Simulation summary

Formula & Symmetry & Functional & Calculated smallest valence-to-conduction band separation at the same k-point [eV] \\
\hline
CaTiTeO₆ & P312 & hybrid DFT (HSE06) & 4.59 \\